{"compound": "Cs4I12PbSn3", "space_group": "I4/m", "method": "HSE06+D3(BJ)", "remark": "doubtful: it includes the strain energy of another functional's geometry", "CsSnI3–CsPbI3 mixing energy (P4/mbm endmembers as reference) [meV per atom]": -0.239}